Relaxed structures from a DFT study of the etch step *OH + *OH → *O + H2O(g) (H2O forming from OH and a neighbouring OH; once the site has reacted with 2 HBr) on bare tetragonal SrTiO3(001), SrO-ended

They can include metastable forms and reference structures, such as a clean host or a free molecule. Learned potentials proposed many of the starting structures, and made any amorphous part.

A slab (Br2O55Sr24Ti16), relaxed in r2SCAN+rVV10 with the first 40 atoms held:
97
Lattice="11.0046 0 0 0 11.0046 0 0 0 22.5" pbc="T T F"
O 5.495 0.001 6
O 10.998 0.001 6
O 2.754 2.752 6
O 8.257 2.752 6
O 5.495 5.503 6
O 10.998 5.503 6
O 2.754 8.255 6
O 8.257 8.255 6
Sr 2.751 0.003 6.193
Sr 8.253 0.003 6.193
Sr 5.499 2.754 6.193
Sr 11.001 2.754 6.193
Sr 2.751 5.505 6.193
Sr 8.253 5.505 6.193
Sr 5.499 8.256 6.193
Sr 11.001 8.256 6.193
Ti 5.501 0.002 7.918
Ti 11.003 0.002 7.918
Ti 2.749 2.753 7.918
Ti 8.252 2.753 7.918
Ti 5.501 5.505 7.918
Ti 11.003 5.505 7.918
Ti 2.749 8.256 7.918
Ti 8.252 8.256 7.918
O 4.061 1.313 7.957
O 9.564 1.313 7.957
O 1.31 1.441 7.95
O 6.812 1.441 7.95
O 4.188 4.064 7.958
O 9.69 4.064 7.958
O 1.437 4.192 7.951
O 6.939 4.192 7.951
O 4.061 6.816 7.957
O 9.564 6.816 7.957
O 1.31 6.943 7.95
O 6.812 6.943 7.95
O 4.188 9.567 7.958
O 9.69 9.567 7.958
O 1.437 9.694 7.951
O 6.939 9.694 7.951
O 5.559 0.041 9.927
O 10.991 0.028 9.917
Sr 0.078 2.749 9.928
O 2.739 2.756 9.912
Sr 5.42 2.755 9.919
O 8.207 2.787 9.945
O 5.572 5.429 9.919
Sr 2.749 5.5 9.935
O 10.953 5.454 9.928
Sr 8.258 5.584 9.922
O 2.721 8.281 9.888
Sr 5.505 8.268 9.931
O 8.24 8.254 9.911
Sr 8.244 10.929 9.931
Sr 2.751 10.996 9.943
Sr 0.011 8.249 9.951
Ti 8.246 2.756 11.733
O 4.22 6.938 11.749
O 1.452 6.787 11.824
O 4.051 9.709 11.843
O 9.54 9.709 11.848
O 1.454 1.297 11.892
O 4.217 1.47 11.854
O 9.661 1.51 11.938
Ti 2.749 2.726 11.933
O 1.293 4.04 11.89
O 4.061 4.191 11.884
Ti 5.495 5.507 11.937
O 6.955 6.811 11.88
O 9.689 6.94 11.885
Ti 2.755 8.237 11.895
Ti 8.27 8.254 11.93
O 6.811 9.573 11.902
Ti 0 10.991 11.947
Ti 0.009 5.51 11.969
O 1.291 9.545 11.954
Ti 5.48 10.995 11.971
O 6.986 1.352 12.083
O 6.842 4.033 12.084
O 9.515 4.167 12.078
Sr 0.121 2.716 13.706
Sr 5.365 2.735 13.706
Sr 2.76 5.532 13.685
Sr 8.249 5.64 13.705
O 2.879 8.117 13.735
Sr 5.456 8.233 13.674
Sr 8.279 10.871 13.718
O 10.892 0.077 13.775
O 2.759 2.747 13.836
O 0.072 5.578 13.84
O 5.422 5.602 13.824
O 8.263 8.257 13.837
Sr 2.71 10.896 13.841
O 5.404 10.965 13.84
Sr 0.085 8.27 13.857
Br 8.244 2.763 15.13
Br 1.423 9.576 16.337

A slab (Br2O55Sr24Ti16), relaxed in r2SCAN+rVV10 with the first 40 atoms held:
97
Lattice="11.0046 0 0 0 11.0046 0 0 0 22.5" pbc="T T F"
O 5.495 0.001 6
O 10.998 0.001 6
O 2.754 2.752 6
O 8.257 2.752 6
O 5.495 5.503 6
O 10.998 5.503 6
O 2.754 8.255 6
O 8.257 8.255 6
Sr 2.751 0.003 6.193
Sr 8.253 0.003 6.193
Sr 5.499 2.754 6.193
Sr 11.001 2.754 6.193
Sr 2.751 5.505 6.193
Sr 8.253 5.505 6.193
Sr 5.499 8.256 6.193
Sr 11.001 8.256 6.193
Ti 5.501 0.002 7.918
Ti 11.003 0.002 7.918
Ti 2.749 2.753 7.918
Ti 8.252 2.753 7.918
Ti 5.501 5.505 7.918
Ti 11.003 5.505 7.918
Ti 2.749 8.256 7.918
Ti 8.252 8.256 7.918
O 4.061 1.313 7.957
O 9.564 1.313 7.957
O 1.31 1.441 7.95
O 6.812 1.441 7.95
O 4.188 4.064 7.958
O 9.69 4.064 7.958
O 1.437 4.192 7.951
O 6.939 4.192 7.951
O 4.061 6.816 7.957
O 9.564 6.816 7.957
O 1.31 6.943 7.95
O 6.812 6.943 7.95
O 4.188 9.567 7.958
O 9.69 9.567 7.958
O 1.437 9.694 7.951
O 6.939 9.694 7.951
O 5.525 0.067 9.923
O 10.966 0.066 9.931
Sr 0.071 2.739 9.918
O 2.761 2.717 9.909
Sr 5.418 2.752 9.948
Sr 2.757 5.516 9.933
O 5.559 5.462 9.922
O 10.933 5.483 9.911
Sr 8.255 5.582 9.918
Sr 5.487 8.247 9.932
O 8.269 8.233 9.899
Sr 0.006 8.255 9.93
O 2.752 8.253 9.892
Sr 8.246 10.929 9.928
Sr 2.744 11 9.949
O 8.252 2.754 9.962
Ti 8.245 2.749 11.754
O 1.271 4.06 11.78
O 4.064 4.203 11.829
O 1.433 6.812 11.833
O 4.192 6.946 11.844
O 6.824 9.545 11.796
O 1.294 9.556 11.823
O 4.053 9.705 11.849
O 1.441 1.315 11.936
Ti 2.746 2.763 11.93
Ti 0.009 5.504 11.926
O 6.948 6.798 11.877
O 9.684 6.935 11.883
Ti 2.759 8.27 11.898
Ti 8.245 8.259 11.9
O 9.553 9.698 11.868
Ti 0.011 0 11.977
Ti 5.506 0.005 11.963
O 6.992 1.329 12.028
O 4.196 1.454 12
Ti 5.497 5.48 11.961
O 9.662 1.484 12.083
O 6.837 4.012 12.084
O 9.515 4.162 12.054
Sr 0.14 2.803 13.723
Sr 2.749 5.555 13.673
Sr 8.254 5.634 13.692
Sr 0.035 8.248 13.652
Sr 5.488 8.25 13.666
Sr 8.24 10.861 13.716
O 2.666 2.987 13.766
O 0.077 5.542 13.818
O 5.425 5.569 13.837
O 2.73 8.259 13.798
O 8.235 8.256 13.822
O 5.597 10.81 13.783
O 0.045 10.882 13.839
Sr 2.769 10.947 13.823
Sr 5.272 2.727 13.914
Br 8.267 2.765 15.117
Br 3.885 1.294 16.328
